r2SCAN gives CdP₂ (Pna2₁) an average electron effective mass of 0.51 mₑ.

HSEsol+SOC predicts that Ta₂Mn (I4/mmm) has an average volume per atom of 15.2 Å³/atom.

HSE06 predicts that PtCoGeSi (P4mm) (remark: doubtful: a missing or small moment may come from starting with too little spin, or none) has an average volume per atom of 13.4 Å³/atom.

MACE-MPA-0 (machine-learned potential) gives TiTa₂C (Cmmm) a lowest optical phonon frequency at Γ (imaginary shown as negative) of 94.02 cm^-1.

r²SCAN+D3(BJ)-ATM gives C4H8N2O2Se (P-1) (-0.5% biaxial strain in the (010) plane) (remark: doubtful) an average electron effective mass of 4.04 mₑ.

HSE06 predicts that ZnCdMnNbO₆ (P1) (ferromagnetically ordered) has a magnetic moment of 0.40 μB/atom.

r2SCAN predicts that Zr₃Bi₂Sb (Cmcm) has a Debye temperature from elastic constants of 282.5 K.

r2SCAN gives Mg3Pt4Ga (P4/mmm) an average volume per atom of 15.3 Å³/atom.